CHGNet 0.3.0 (machine-learned potential) run on GeNiPdSi (Pmn21, orthorhombic), +1.6% biaxial strain parallel to (001) finished: E(ε) − E(0) = 1.404 meV/atom, mean biaxial stress (tension positive) = 0.921 GPa
r²SCAN run on AsGa2P (P-4m2, tetragonal), +1% biaxial strain parallel to (100) finished: E(ε) − E(0) = 2.362 meV/atom, mean biaxial stress (tension positive) = 1.741 GPa
PBE+D3(BJ) run on S8Se2Sn4Zr (P3m1, trigonal), +1.5% (0001) biaxial strain, out-of-plane dimension fixed finished: E(ε) − E(0) = 4.664 meV/atom, mean biaxial stress (tension positive) = 2.171 GPa
MACE-MPA-0 (machine-learned potential) run on Cs2MnSnTe4 (Fddd), +3.6% uniaxial strain along [010], other dimensions held finished: E(ε) − E(0) = 2.052 meV/atom, σ (uniaxial, tension positive) = 0.408 GPa
PET-OMAD-S (machine-learned potential) run on B11 TiAg (P4/nmm), +0.75% biaxial strain in the (001) plane finished: E(ε) − E(0) = 0.778 meV/atom, mean biaxial stress (tension positive) = 0.929 GPa
GGA-PBE run on ZrPtS4, sheet, -0.8% uniaxial strain along a shortest lattice vector finished: E(ε) − E(0) = 0.666 meV/atom, uniaxial stress as force per unit width (positive for tension) = -0.693 N/m
SevenNet-l3i5 (machine-learned potential) run on Ge2SeTe (Cm, monoclinic), +2% biaxial strain parallel to (010) finished: E(ε) − E(0) = 3.435 meV/atom, mean biaxial stress (tension positive) = 1.008 GPa
LDA run on MoS4Zr (P-6m2, hexagonal), -0.8% biaxial strain parallel to (0001) finished: E(ε) − E(0) = 2.014 meV/atom, mean biaxial stress (tension positive) = -2.001 GPa
MACE-MPA-0 (machine-learned potential) run on ReO3-type tungsten trioxide, uniaxial [111] strain of +1.2% finished: E(ε) − E(0) = 1.096 meV/atom, σ (uniaxial, tension positive) = 2.042 GPa
PBE+D3 run on ZnHgSeTe (Pmm2), -0.5% biaxial strain in the (100) plane finished: E(ε) − E(0) = 0.471 meV/atom, mean biaxial stress (tension positive) = -0.394 GPa
PET-OMat-S (machine-learned potential) run on RuFe2Pt (P4/mmm), +1% biaxial strain in the (001) plane finished: E(ε) − E(0) = 1.440 meV/atom, mean biaxial stress (tension positive) = 1.721 GPa
GGA-PBE run on SnSiGe2 (P3m1), +2.4% uniaxial strain along [11-20] finished: E(ε) − E(0) = 4.379 meV/atom, σ (uniaxial, tension positive) = 2.184 GPa
GGA-PBE run on PbSi9 (I-4, tetragonal), strained +5.4% in shear between [110] and [001] finished: E(ε) − E(0) = 13.05 meV/atom, shear stress σ_s = 3.514 GPa
LDA run on α-SnSe (Pnma), +2.25% uniaxial strain along [010] finished: E(ε) − E(0) = 2.160 meV/atom, σ (uniaxial, tension positive) = 1.230 GPa
optB88-vdW run on 3R-MoSSe (R3m, rhombohedral), -1% biaxial strain parallel to (0001) finished: E(ε) − E(0) = 2.891 meV/atom, mean biaxial stress (tension positive) = -2.366 GPa
PET-OMat-S (machine-learned potential) run on Pt3Se4Te2, sheet, biaxial strain ε_∥ = +2% finished: E(ε) − E(0) = 8.039 meV/atom, average in-plane stress (tensile positive) = 4.309 N/m